Simulation summary

CHGNet 0.3.0 (machine-learned potential) predicts that the (1 1 0) surface of ClFeO₂Sr [C2/m, no. 12] (10.8 Å thick film) (remark: not the ground state) has an E_surf of 0.5 J m⁻².